{"compound": "RhPdAs", "space_group": "P-62m", "system": "(10-10) surface, 5.6 Å film", "method": "MACE-MPA-0 (machine-learned potential)", "surface energy [J/m2]": 1.22}
{"compound": "Mn3Co2", "space_group": "C2/c", "system": "(001) surface plane, 8.7 Å film", "method": "optPBE-vdW", "remark": "doubtful: it includes the strain energy of another functional's geometry", "surface energy [J/m2]": 3.15}
{"compound": "LaRuPdSi2", "space_group": "I-4m2", "system": "(100) surface plane, 6.2 Å film", "method": "r²SCAN+SOC", "remark": "doubtful: it includes the strain energy of another functional's geometry", "surface energy [J/m2]": 1.70}
{"compound": "Ta2RuCoSi2", "space_group": "R-3m", "system": "(11-20) surface plane, 5.9 Å film", "method": "PET-OMat-S (machine-learned potential)", "surface energy [J/m2]": 2.02}
{"compound": "PrFeSi", "space_group": "P4/nmm", "system": "(100) surface, 4.0 Å film", "method": "PBEsol+SOC", "remark": "doubtful", "surface energy [J/m2]": 1.53}
{"compound": "Ca3InGa", "space_group": "Cmcm", "system": "(001) surface plane, 7.9 Å film", "method": "HSEsol", "remark": "doubtful: it includes the strain energy of another functional's geometry", "surface energy [J/m2]": 0.71}
{"compound": "Y4Ge2N", "space_group": "I4/mmm", "system": "(001) surface plane, 7.5 Å film", "method": "DFT-PBEsol", "surface energy [J/m2]": 0.91}
{"compound": "W2Al", "space_group": "P-3m1", "system": "(11-20) surface, 13.3 Å film", "method": "SevenNet-l3i5 (machine-learned potential)", "surface energy [J/m2]": 2.52}
{"compound": "Nb4N5", "space_group": "I4/m", "system": "(110) surface plane, 14.5 Å film", "method": "PET-OMat-S (machine-learned potential)", "surface energy [J/m2]": 1.95}
{"compound": "BaZnP", "space_group": "C2/m", "system": "(100) surface plane, 11.4 Å film", "method": "BEEF-vdW", "remark": "doubtful: it includes the strain energy of another functional's geometry", "surface energy [J/m2]": 0.69}
{"compound": "GeSiC", "space_group": "I-4m2", "system": "(100) surface plane, 10.0 Å film", "method": "OFR2", "remark": "doubtful: it includes the strain energy of another functional's geometry", "surface energy [J/m2]": 1.35}
{"compound": "ScZr4Ru5", "space_group": "P4/mmm", "system": "(110) surface plane, 4.6 Å film", "method": "DFT-HSE06", "remark": "doubtful: it includes the strain energy of another functional's geometry", "surface energy [J/m2]": 2.31}
{"compound": "ScVFe2", "space_group": "P4/mmm", "system": "(110) surface, 8.2 Å film", "method": "DFT-PBEsol", "surface energy [J/m2]": 2.29}
{"compound": "TlHgCl3", "space_group": "Pnma", "system": "(010) surface plane, 4.3 Å film", "method": "HISS", "remark": "doubtful: it includes the strain energy of another functional's geometry", "surface energy [J/m2]": 0.08}
{"compound": "Fe4IrAl5", "space_group": "P4/mmm", "system": "(110) surface plane, 8.2 Å film", "method": "DFT-HSE06", "remark": "doubtful: it includes the strain energy of another functional's geometry", "surface energy [J/m2]": 1.05}
{"compound": "RhCoZnAl", "space_group": "F-43m", "system": "(110) surface plane, 10.3 Å film", "method": "DFT-PBEsol", "surface energy [J/m2]": 2.24}